1. NH2NH* on O-precovered Ru(0001), 11.8 O nm⁻², 1.02 nm² of surface per periodic cell: rev-vdW-DF2 d_min(N–Ru), adsorbate N to surface Ru 2.09 Å, N–H bond length in the adsorbate 1.03 Å, N-N bond length of the adsorbed species 1.44 Å
2. clean RuAl(110) with adsorbed NH3, molecularly adsorbed at 1.00 per nm²: r²SCAN+rVV10 d_min(N_ads-Ru_surf) 2.22 Å, largest change in N-H bond length on adsorption 0.000 Å